First-principles data

formula	system	method	remark	result
non-crystalline InGaZnO₄ formed by cooling at 270 kelvin per picosecond	Ga atom (bonded to 4 O; 2.98 Å from the defect) at interstitial H (charge +1; as a hydroxyl; nearest metals Zn at 2.4 Å, Zn at 2.6 Å, In at 2.7 Å, Ga at 3.0 Å and In at 3.0 Å)	r2SCAN	such values missed their lab check; a learned potential made the glass; includes a lasting rearrangement of the glass	C_Q (e²qQ/h) of ⁷¹Ga -22.3 MHz; quadrupolar asymmetry 0.56
reaction 8 AlH3(N(CH3)3)(g) + TaBr5(g) → Al3Ta(s) + 5 AlH2Br(g) + 8 N(CH3)3(g) + 7 H2(g)	-	r2SCAN+rVV10//rev-vdW-DF2	this method missed its lab check, putting depositions too far uphill	ΔE_rxn (electronic) 2.44 eV; Gibbs free energy change at 200 °C for gaseous reactants and products each at 1 bar -5.26 eV; Gibbs free energy change at 300 °C for gaseous reactants and products each at 1 bar -6.72 eV; Gibbs free energy change at 400 °C for gaseous reactants and products each at 1 bar -8.17 eV
trimethylsilylated α-cristobalite SiO₂(101) with 2.4 OSiMe3 and 2.4 OH per nm²	etch step (*O)Si(CH3)3 + HF(g) + H2O(g) → (*O)SiF(CH3)2 + CH4(g) + H2O(g) (HF replacing CH3, with H2O as the proton's relay), 1.63 nm² cell	r2SCAN+rVV10	-	bond distance of the new Si–F bond in the final state 1.60 Å
c-Si	C_Si–Vac_Si complex, net spin 0 μB at charge 0 and 1 μB at charge -1	HISS	the spin is unsure; may be a broken-symmetry spin state; such values missed their lab check	E_rel (q = 0, from the q = -1 geometry) 0.16 eV; SHR in charge state 0, from the geometry of charge state -1 4.3; effective phonon energy at charge 0, 0/-1 configuration coordinate 36 meV; E_rel (q = -1, from the q = 0 geometry) 0.16 eV; SHR in charge state -1, from the geometry of charge state 0 4.2; effective phonon energy at charge -1, 0/-1 configuration coordinate 38 meV
OH-terminated m-HfO₂(-111) (terminal OH: 2.3 nm⁻², bridging OH: 2.3 nm⁻²)	Hf atom (bonded to 4 Cl, and to 2 O of the surface) of intact adsorbed HfCl4, coverage 0.76 per nm²	PBEsol ΔSCF on r2SCAN+rVV10 geometries	its lab check passed, but had no case like this; partly dissociated, with a bond stretched by over 18%; at best metastable, as a reacted form is lower; a bond of the surface opens; less sure for a transition metal in a compound	XPS chemical shift of Hf 4f7/2 from the substrate component 0.62 eV
bare α-Al2O3(0001)	Si atom (bonded to O and 3 C) of intact adsorbed SiMe3(OMe), coverage 0.73 per nm²	r2SCAN on r2SCAN+rVV10 geometries	at best metastable, as a reacted form is lower	atoms-in-molecules (AIM) charge on Si in the ground state 2.88 e; final-state Bader charge of Si, including the core-hole charge 2.10 e; ΔN_Bader of the adsorbate (core-hole state minus ground state, overestimates charge transfer) 0.08
polar orthorhombic (Pca21) Hf₀.₅Zr₀.₅O₂ with Al on 3.12% of the cation sites and F on 1.56% of the anion sites	stress-free, one quasi-random Zr16Hf15AlO63F cell, uniform polarization reversal with the polar and spacer layers swapping roles	HSE06 on r2SCAN+rVV10 geometries	not checked against measurements; may be too low, as this method's own top may lie elsewhere; another path to the same state is lower	polarization switching barrier 41.5 meV per formula unit
interstitial H in amorphous In-Ga-Zn-O with an In:Ga:Zn atomic ratio of 3:1:2	168-atom sample no. 3	HSE06 (relaxed in HSE06) + transition-state theory with r2SCAN prefactors	a learned potential made the glass; the activation energy is too high, to judge by measurements; corrected for the glass's own relaxation	lg(D / cm² s⁻¹) at 100 °C for q = +1 -19.0; lg(D / cm² s⁻¹) at 200 °C for q = +1 -15.3; lg(D / cm² s⁻¹) at 300 °C for q = +1 -12.9; lg(D / cm² s⁻¹) at 400 °C for q = +1 -11.3
rearranged, initially bare β-Ga₂O₃(010) with 10.2 O/nm² each replaced by 2 F	reaction O(surface) + F2(g) → 2 F(surface) + 1/2 O2(g), 1.37 nm² cell	rev-vdW-DF2//r2SCAN+rVV10	not checked against measurements; a rebuilt layer, which a real surface needn't reach	mean reaction energy between zero coverage and this coverage -4.35 eV
Gd-doped m-Hf₀.₅Zr₀.₅O₂ (P21/c), 6.25 cat% Gd, with 1.56% compensating O vacancies	stress-free, one quasi-random Hf15Zr15Gd2O63 cell	LDA	not checked against measurements; 4f levels left out	computed band gap Eg (counting any defect levels) 3.69 eV
Be-alloyed rock-salt MgO containing 1 Be in place of Mg per 16 formula units	stress-free, space group R3m	HSE06 on r2SCAN+rVV10 geometries	not checked against measurements	computed band gap Eg 6.52 eV
interstitial O in amorphous In-Ga-Zn-O with an In:Ga:Zn atomic ratio of 1:4:1	at a site where it rests at charge 0 as a peroxide ion, with O bonded to Ga at 1.95 Å, Ga at 2.09 Å, and O bonded to Ga at 1.92 Å, Ga at 1.96 Å	HSE06 (relaxed in HSE06)	a learned potential made the glass; not checked against measurements, and a related check on crystals missed; one site in one model	charge-state transition level (0/-1) under the CBM 1.34 eV; charge-state transition level (-1/-2) under the CBM 1.68 eV; charge-state transition level (0/-2) referenced to the VBM 1.30 eV; charge-state transition level (0/-1) referenced to the VBM 1.47 eV; charge-state transition level (-1/-2) referenced to the VBM 1.13 eV
gas-phase electron-impact dissociative ionization e + SnH(OH)₃ → SnH(OH)₂⁺ + OH + 2e	-	r2SCAN-D4//ωB97X-D3(BJ)	not checked against measurements	thermodynamic energy threshold E_thr at 0 K 11.47 eV
amorphous Ga-Zn oxide (Ga:Zn = 1:2)	O atom (bonded to 2 Ga and 2 Zn at 1.83 to 2.13 Å), defect-free, quenched sample 1	r2SCAN	such values missed their lab check; a learned potential made the glass	C_Q (e²qQ/h) of ¹⁷O -2.60 MHz; quadrupolar asymmetry 0.81
dipolar dissociation (DD) channel e⁻ + TaCl₂ → Cl⁻ + [TaCl]⁺ + e⁻ (gas phase)	-	PBE0-D3(BJ)//ωB97X-D3(BJ)	not checked against measurements; a ground state's spin is unsure	thermodynamic energy threshold E_thr at 0 K 9.02 eV
wurtzite GaN with Zn on 12.5% of the cation sites and Ti on 12.5% of the cation sites	stress-free, one quasi-random Ga36Zn6Ti6N48 cell, uniform polarization reversal through the layered hexagonal structure	PBEsol	not checked against measurements	polarization switching barrier 311.5 meV per formula unit; energy of the switched state referenced to the as-built state, dopants staying on the same sites -1.3 meV per formula unit; Ps = ΔP/2 along the c axis 130.7 μC cm⁻²
gas-phase reaction TeH(vinyl) → Te + C2H4	-	CCSD(T)//PBE0-D3(BJ)	not checked against measurements; the products need a change of spin	ΔH‡_298K for a single step 128.8 kJ mol⁻¹
2H-phase MoS₂ (P63/mmc) with 1% As-for-S substitution (dopant concentration 3.7×10²⁰ cm⁻³)	bulk layered crystal, periodic array of neutral dopants, at the undoped r2SCAN+rVV10 lattice, no spin-orbit coupling	TASK on r2SCAN+rVV10 geometries	not checked against measurements	distance of EF below the VB edge (undoped host, equal number of holes, jellium countercharge) 0.252 eV
MoHO₂Cl* + H* -> MoO₂Cl* + H₂* on Mo (110)	-	RPBE//rev-vdW-DF2	this method puts whole depositions too far uphill	ΔE_rxn (species adsorbed separately) 0.92 eV
In-Zn-O in the amorphous phase (In:Zn at. ratio 1:5)	In atom (neighbours O at 2.04, 2.09, 2.11, 2.26 and 2.28 Å; nearest metal Zn at 3.05 Å; 4.78 Å from the defect) at an O vacancy holding two H (charge +1; as two H on metals; the missing O was bonded to 4 Zn; nearest metals Zn at 1.8 Å, Zn at 1.9 Å, Zn at 2.3 Å, Zn at 2.4 Å and Zn at 3.1 Å)	HSE06 on r2SCAN geometries	a learned potential made the glass; the structure isn't a minimum in HSE06; this method's Ga and In couplings were 30 to 70% too small in two measured radicals; the isotropic part lacks core polarization; this form is never the stable one in HSE06	¹¹⁵In isotropic hyperfine coupling constant -42.1 MHz; ¹¹⁵In hyperfine coupling tensor principal component (smallest in magnitude) -40.1 MHz; principal ¹¹⁵In hyperfine coupling constant of intermediate magnitude -42.8 MHz; ¹¹⁵In hyperfine coupling tensor principal component (largest in magnitude) -43.4 MHz
interstitial S inside the layer in free-standing monolayer 1T-ZrS2	-	HSE06	the same atoms are lower as another defect; such sites, shapes and spins missed their lab check	N_↑ − N_↓ (q = 0) 0.0 μB
reaction [GeF₃(OH)₂]⁻ + H₂O ⇌ [GeF₃(OH)₃]²⁻ + H⁺ in aqueous solution	-	LC-ωPBE-D3(BJ)/SMD//B3LYP-D4 with no outer waters and a literature proton hydration energy	the same calculation in ωB97M-V/SMD missed its lab check; the method's mean absolute error on like measurements is 4.1 log units	negative base-10 logarithm of the acid dissociation constant at 25 °C 15.2
amorphous multicomponent oxide with In, Ga and Zn cations in a mole ratio of 1:2:1	O atom (bonded to 1 In, 2 Ga and 1 Zn; 3.17 Å from the defect) at an O vacancy holding one H (charge +1; as H on metal; the missing O was bonded to 3 Ga; nearest metals Ga at 1.9 Å, Ga at 2.3 Å, Ga at 2.3 Å, Zn at 2.5 Å and Ga at 3.4 Å)	r2SCAN	such values missed their lab check; a learned potential made the glass	C_Q (e²qQ/h) of ¹⁷O 1.74 MHz; quadrupolar asymmetry 0.31
neutral O atom interacting with a neutral Re atom in vacuum	lowest electronic state found, head-on collision, by centre-of-mass energy	scalar-relativistic r2SCAN	not checked against measurements; lacks spin-orbit coupling, which matters here	turning-point distance for a collision energy of 1 eV 1.309 Å; turning-point distance for a collision energy of 3 eV 1.275 Å; turning-point distance for a collision energy of 10 eV 1.191 Å; turning-point distance for a collision energy of 30 eV 1.059 Å; turning-point distance for a collision energy of 100 eV 0.864 Å
gas-phase ion-pair formation e⁻ + Ru(Me-amd)(CO) → Ru(Me-amd)⁻ + CO⁺ + e⁻	Me-amd: N,N'-dimethylacetamidinato	ωB97M-V//ωB97X-D3(BJ)	not checked against measurements	thermodynamic energy threshold E_thr at 0 K 16.11 eV
gas-phase reaction Zr(NMe2)3(OH) → Zr(NMe2)2(OH) + NMe2	-	ωB97M-V//PBE0-D3(BJ)	not checked against measurements	bond dissociation enthalpy at 298 K 365.3 kJ mol⁻¹; reaction Gibbs free energy at 298 K and 1 bar 315 kJ mol⁻¹; reaction Gibbs free energy at 500 K and 1 bar 279 kJ mol⁻¹; reaction Gibbs free energy at 700 K and 1 bar 243 kJ mol⁻¹
bare Ru(0001)	tetrakis(tert-butoxo)hafnium adsorbed on a full inhibitor layer of ethanol (bound by EtOH → C2H5O* + ½ H2; 5.7 per nm²), less one molecule per cell,, 1.57 nm² cell, gas at 10 Pa	transition-state theory on rev-vdW-DF2//r2SCAN+rVV10	not checked against measurements; with estimated vibrations	common logarithm of the fraction of sites occupied by the intact molecule at equilibrium at 250 °C, disregarding reactions -10.7
aqueous cleavage of the Ge-Si bond of GeH-Si at a corner of a ten-atom cage cut from silicon and capped with H, as on a (111) face, with Si elsewhere (a cluster model of SiGe) by F⁻	3 further explicit waters, etchant at 1 mol/L, direct path with no adduct	LC-ωPBE-D3(BJ)/SMD//B3LYP-D4	this method missed its lab check; the change with temperature is unreliable; ωB97M-V's barriers for Ge and SiGe are far above those from measured etch rates	base-10 logarithm of the per-bond Eyring rate in s⁻¹ at 80 °C and an etchant concentration of 1 mol L⁻¹ -16.7
H loss from adsorbed HCN to give CN* and H* on β-Mo₂N(001) with Mo/N termination	-	rev-vdW-DF2	not checked against measurements	ΔE_rxn (species adsorbed separately) -0.22 eV
gaseous SnMe3(dmae)	name: (2-dimethylaminoethoxo)trimethyltin	ωB97M-V//ωB97X-D3(BJ)	the ion is at best metastable	weight of the relaxed anion's excess-electron orbital outside the span of the occupied free-atom shells 6 %; excess-electron orbital RMS radius (optimised anion) 2.2 Å
lone Mo atom on a substrate-free pristine 1H-MoTe₂ single layer	at the transition state for passing through	r2SCAN+rVV10	-	distortion energy of the sheet 2.08 eV
bare Co(0001)	ordered monolayer of the carboxylic acid C7H6O2 (R-COOH → RCOO* + ½ H2, R = phenyl), 3.17 molecules per nm², 1 per cell	BEEF-vdW on rev-vdW-DF2 geometries	this kind of calculation missed its lab check; such changes were mostly too negative	ΔWF upon coating -1.33 eV